Computed values

Calculations on monoclinic AuBiO2 in #12 with HSE06 yield an average distance from the Au site to its 2 nearest neighbors of 2.008 Å.

With HSE06+D3, we obtain for monoclinic AuBO2 in #15 an average distance from the Au site to its 2 nearest neighbors of 2.071 Å.